First-principles data

[r²SCAN] La2SnSe4 [C2/m]: directional harmonic mean hole mass ⟨1/mh*⟩⁻¹ = 0.825 m₀
[GGA-PBEsol] Sc2H2O2SeS [Pm] (remark: doubtful): directional harmonic mean hole mass ⟨1/mh*⟩⁻¹ = 0.665 m₀
[GGA-PBEsol] MgZn2HgTe4 [No. 6]: directional harmonic mean hole mass ⟨1/mh*⟩⁻¹ = 0.155 m₀
[GGA-PBEsol] YTlTeS [No. 12] (remark: doubtful): directional harmonic mean hole mass ⟨1/mh*⟩⁻¹ = 0.362 m₀
[LMBJ] ScZrTaO6 [No. 102]: directional harmonic mean hole mass ⟨1/mh*⟩⁻¹ = 2.442 m₀
[GGA-PBEsol] Na2Li3InO4 [No. 5] (remark: doubtful): directional harmonic mean hole mass ⟨1/mh*⟩⁻¹ = 1.567 m₀
[r2SCAN+D3(BJ)] CdY2O4 [No. 63] (remark: doubtful): directional harmonic mean hole mass ⟨1/mh*⟩⁻¹ = 1.598 m₀
[r²SCAN] K2MgTiTe4 [No. 121]: directional harmonic mean hole mass ⟨1/mh*⟩⁻¹ = 0.830 m₀